CeAuOS (#67) (sheared by +5.4% between the [010] and [001] axes) was studied in r²SCAN, where its total magnetic moment per atom equals 0.23 μ_B/atom.

Within GGA-PBEsol, CaCuCl4 (#140) is found to have a total magnetic moment per atom of 0.14 μ_B/atom.

Within r²SCAN, Sr2FeZnO6 (#225) is found to have a total magnetic moment per atom of 0.40 μ_B/atom.

Within HSE06, SrB2MnO6 (#148) (120-degree spiral spin configuration) is found to have a total magnetic moment per atom of 0.00 μ_B/atom.

FeNbGe2 (Pmmn) (spins up-down-up-down) was studied in GGA-PBEsol, where its total magnetic moment per atom equals 0.00 μ_B/atom.

Within HSE06, MnGeO2 (#36) is found to have a total magnetic moment per atom of 0.00 μ_B/atom.

FeAu (#123) was studied in r2SCAN+rVV10, where its total magnetic moment per atom equals 1.54 μ_B/atom.

Within WC, Co3Pt2 (#164) (ε_biax = -1.5% in the (0001) plane) is found to have a total magnetic moment per atom of 1.07 μ_B/atom.